Computed values

PbSb<sub>2</sub>Te<sub>4</sub> [R-3m] by r2SCAN + SOC (remark: The undoped crystal's own electrons and holes change the coefficient by 10 μV/K or more up to 10¹⁸ per cm³ at 300 K, up to 10¹⁹ at 600 K and up to 10²⁰ at 900 K, and the second set's often at heavier doping and lower temperature too. Those values hang on the gap, and on giving electrons and holes the same relaxation time. r2SCAN can close a real gap. HSE06 gives these bands a gap of 0.12 eV) => thermopower S (undoped, T = 600 K) 10 μV/K, thermopower S (undoped, T = 900 K) 13 μV/K
Ba<sub>2</sub>Ca<sub>2</sub>As<sub>2</sub>O [I4/mmm] by r2SCAN + SOC (remark: The undoped crystal's own electrons and holes change the coefficient by 10 μV/K or more up to 10¹⁸ per cm³ at 900 K, and the second set's often at heavier doping and lower temperature too. Those values hang on the gap, and on giving electrons and holes the same relaxation time. r2SCAN usually makes a gap too narrow. HSE06 gives these bands a gap of 0.97 eV) => thermopower S (undoped, T = 300 K) -128 μV/K
AgCu<sub>2</sub>NbSe<sub>4</sub> [P-42m] by HSE06 + SOC => Seebeck coefficient along a at zero doping and T = 900 K 13 μV/K
Bi3InSe6 [R3m] by r2SCAN + SOC (remark: The undoped crystal's own electrons and holes change the coefficient by 10 μV/K or more up to 10¹⁸ per cm³ at 300 K, up to 10¹⁹ at 600 K and up to 10²⁰ at 900 K, and the second set's often at heavier doping and lower temperature too. Those values, of which some even have their sign reversed, hang on the gap, and on giving electrons and holes the same relaxation time. r2SCAN usually makes a gap too narrow. HSE06 gives these bands a gap of 0.29 eV) => intrinsic Seebeck coefficient along the c axis at 600 K 133 μV/K, intrinsic Seebeck coefficient along the c axis at 900 K 172 μV/K
LuAl3C3 [P63/mmc] by HSE06 + SOC => thermopower S (undoped, T = 300 K) -116 μV/K
Sb<sub>2</sub>Te<sub>2</sub>Se [R3m] by HSE06 + SOC => Seebeck coefficient along a at zero doping and T = 600 K -13 μV/K, Seebeck coefficient along a at zero doping and T = 900 K -16 μV/K
C<sub>7</sub>H<sub>2</sub>Ag<sub>2</sub>O<sub>6</sub> [C2/c] by r2SCAN + SOC => Seebeck coefficient α without doping (third most conductive axis, T = 900 K) 377 μV/K
ordered SnTe<sub>0.2</sub>Se<sub>0.8</sub> [C2/m] by HSE06 + SOC => intrinsic S(900 K) along the σ<sub>max</sub> axis 0 μV/K